Calculations on CmIn31As32 (space group #215) with r²SCAN+rVV10 (remark: the magnetic order is undecided) yield a largest atomic moment of 6.76 μB, a magnetisation of 0.04 T and a lead of parallel spins over the best other order of 0.0 meV per magnetic atom.
Calculations on the (110) surface of TaNi2 (space group I4/mmm) with RPBE yield an adsorption energy of CO by RPBE of -1.38 eV.
Calculations on TiOsCl6 (space group #43) with r²SCAN+U yield a density of 4.26 g/cm³ and an energy above competing phases of 78 meV/atom.
With r²SCAN, we obtain for InV2O4 (space group #141) a net magnetic moment of 0.00 μB per atom.